First-principles data

1. C4H4TlI3N2 (P-1): HSE06+D3(BJ) (remark: doubtful) conduction-band effective mass 1.75 m₀
2. C6H4Te4 (#14): rVV10 (remark: doubtful: the gap is so narrow that the bands may be inverted) conduction-band effective mass 0.92 m₀
3. Br3 Ca2 Cl4 Cs4 I1 (#38), uniaxially strained by -1% along [010]: GGA-PBEsol conduction-band effective mass 0.36 m₀
4. CaIn2I4 (calcium indium iodide) (#12): HSE conduction-band effective mass 0.61 m₀
5. RbK2Cu3P2 (R-3m), +2.25% uniaxial strain along [11-20], other dimensions held: r²SCAN (remark: doubtful) conduction-band effective mass 0.42 m₀
6. Bi1 Cs3 Cu1 Rb2 Sb1 (#160), P = 2 GPa: GGA-PBEsol conduction-band effective mass 0.19 m₀
7. Bi1 Cd2 O6 Sb1 (#148): r²SCAN conduction-band effective mass 0.75 m₀
8. RaVF6 (R-3m): r²SCAN (remark: doubtful) conduction-band effective mass 7.78 m₀